Simulation summary

OSb2Sr5Te in P4/mmm, at the lattice parameters of Ba5Sb2OTe | SevenNet-0 (machine-learned potential) (remark: without LO-TO splitting) | highest zone-center phonon frequency 193 cm⁻¹
Ga6Se5S in P3m1, at 3 GPa | r2SCAN+D3(BJ) | volume 22.2 Å³ per atom